hcp Ru, (10-12)-oriented surface by PBE => surface energy 3.10 J/m2
LuAuIn (P-62m), (10-11)-oriented surface by r²SCAN+rVV10 => surface energy 1.46 J/m2
TaNbO2N2 (P-1), (011)-oriented surface by r²SCAN+rVV10 => surface energy 2.04 J/m2
CaThIr (Cmcm), (010)-oriented surface by r²SCAN+rVV10 => surface energy 0.53 J/m2
WTc2As (Fm-3m), (110)-oriented surface by r²SCAN+rVV10 => surface energy 1.98 J/m2
CsTi3S6 (P-31m), (2-1-11)-oriented surface by PBE => surface energy 0.29 J/m2
CsPd3Bi2 (I4mm), (001)-oriented surface by r²SCAN+rVV10 => surface energy 0.35 J/m2
BaMg2Si2 (I4/mmm), (103)-oriented surface by PBE => surface energy 0.60 J/m2